Computed values

We ran r²SCAN+U on monoclinic BaSr2VF8 [P2/m, No. 10] and found that its avg. Bader charge (Ba) is 1.71 e, its avg. Bader charge (Sr) is 1.72 e, its avg. Bader charge (V) is 1.64 e and its avg. Bader charge (F) is -0.85 e.